First-principles data

[r2SCAN+rVV10] triclinic Rh3Ga5 [P-1, No. 2], Hg_Ga center (site 2 of 5), 1 in 20: substitution energy = 1.67 eV
[HSEsol] monoclinic Ca3Ni2Ga3 (010) surface [C2/m, No. 12], 6.1 Å film (remark: doubtful: it includes the strain energy of another functional's geometry): surface energy = 1.27 J/m²
[r2SCAN+D3(BJ)-ATM] InTaO4 [Cmmm], (100) surface, 10.1 Å film: ionization energy = 6.67 eV
[GGA-PBEsol] cubic Ba2NiBiO6 [Fm-3m, No. 225] (remark: doubtful): density of states within about 0.4 eV of the Fermi level = 0.631 states/eV per atom
[GGA-PBEsol] NdAsO4 [I41/a], (001) surface, 5.7 Å film: magnetic moment = 0.50 μB per atom
[GGA-PBEsol] MnCo10Ni [Pmm2] (remark: doubtful): volume = 10.3 Å³ per atom
[HSE06 hybrid DFT] tetragonal CdSiN2 [I-42d, No. 122]: formation energy = -0.61 eV per atom
[rVV10] Hf2SnS4Se2 [P-3m1], P substituting for Se, 1 in 8 (remark: doubtful: the moment doesn't fit the electron count, so bands are partly filled on this k-mesh): net spin moment of the cell = 0.778 μB, largest spin moment on one atom = 0.150 μB
[DFT-LDA] monoclinic Pb3SnSe4 (010) surface [C2/m, No. 12], 8.6 Å film (remark: doubtful: it includes the strain energy of another functional's geometry): surface energy = 0.44 J/m²
[HSE06 hybrid DFT] monoclinic Pb7S2Se2Te3 [C2/m, No. 12], Se_S (q = 0) center, 42-atom cell: theoretical widest gap near the Fermi level = 0.887 eV, theoretical gap between filled and empty levels = 0.887 eV
[PET-OMAD-S (machine-learned potential)] Ti2NbIn [Fm-3m]: shear modulus (Hill average) = 25.99 GPa, Young's modulus (Hill average) = 72.91 GPa, elastic constant C11 = 141.5 GPa, elastic constant C12 = 116.0 GPa, elastic constant C44 = 41.72 GPa, Poisson's ratio (Hill average) = 0.402
[r2SCAN meta-GGA] YSeO3F [P21/c]: formation energy = -2.59 eV per atom
[r2SCAN meta-GGA] CuGaSiO4 [I212121], Al substituting for Si, 1 in 4: net spin moment of the cell = 1 μB, largest spin moment on one atom = 0.243 μB
[HSE06 hybrid DFT] triclinic GaSeS [P1, No. 1], As_Se center (3-fold site), 12.5% As: theoretical widest gap near the Fermi level = 1.520 eV, theoretical gap between filled and empty levels = 0.000 eV
[DD-r2SCANH] alpha-V2O5 [Pmmn], Mn substituting for V, 1 in 8: theoretical gap between filled and empty levels = 3.598 eV, net spin moment of the cell = 2 μB, largest spin moment on one atom = 2.115 μB
[HSE06 hybrid DFT] tetragonal Cs4RhO4 (100) surface [I4/m, No. 87], 12.9 Å film (remark: not the ground state): surface energy = 0.29 J/m²
[GGA-PBEsol] tetragonal Ge4SiC [I-4m2, No. 119]: density of states within about 0.4 eV of the Fermi level = 0.121 states/eV per atom
[HSE06 hybrid DFT] rhombohedral CaZnAsH (11-20) surface [R-3m, No. 166], 10.2 Å film: surface energy = 0.68 J/m²
[GGA-PBEsol] cubic CaLaPdAu (110) surface [F-43m, No. 216], 5.1 Å film: surface energy = 0.75 J/m²
[HSE06 hybrid DFT] tetragonal Ag2HgSiSe4 (100) surface [I-42m, No. 121], 8.8 Å film: electron affinity = 5.15 eV
[SevenNet-0+D3(BJ) (machine-learned potential)] orthorhombic K2AuCoO4 [Amm2, No. 38]: bulk modulus = 39 GPa
[HISS] rhombohedral BaPd2Au (11-20) surface [R-3m, No. 166], 9.2 Å film: work function = 3.39 eV
[HSE06 hybrid DFT] hexagonal YbAuIn (10-10) surface [P-62m, No. 189], 6.7 Å film (remark: doubtful: it includes the strain energy of another functional's geometry): surface energy = 0.90 J/m²
[r2SCAN meta-GGA] trigonal Ga2AlAs3 [P31m, No. 157]: lattice constant a = 6.927 Å, lattice constant c = 6.585 Å
[r2SCAN meta-GGA] beta-Al2TiO5 [Cmcm], Fe substituting for Ti, 1 in 6: substitution energy = 6.10 eV
[MACE-MPA-0+D3(BJ) (machine-learned potential)] Cd3STe2 [P1], Cl substituting for Te (site 2 of 4), 1 in 8: substitution energy = -0.92 eV
[r2SCAN meta-GGA] tetragonal Hf2Pd9Sn [P4/mmm, No. 123], Pd_Hf (q = 0) center, 24-atom cell: mean outward shift of the defect site's first shell of neighbours = 0.007 Å, largest shift of a host atom = 0.124 Å
[r2SCAN+SOC] tetragonal Y4ScS4 [I4/m, No. 87]: density of states within about 0.2 eV of the Fermi level = 0.617 states/eV per atom
[DFT-LDA] monoclinic Hf3PtS4Se4 [Cm, No. 8]: theoretical widest gap near the Fermi level = 0.466 eV, theoretical gap between filled and empty levels = 0.466 eV
[r2SCAN meta-GGA] orthorhombic Pd4Au3 (110) surface [Immm, No. 71], 11.4 Å film: work function = 5.36 eV
[DFT-LDA] tetragonal Sc2ZrIn [I-4m2, No. 119] (remark: doubtful: it includes the strain energy of another functional's geometry): formation energy = -0.27 eV per atom
[r2SCAN meta-GGA] tetragonal SrAuP (100) surface [I4_1md, No. 109], 4.3 Å film: electron affinity = 1.58 eV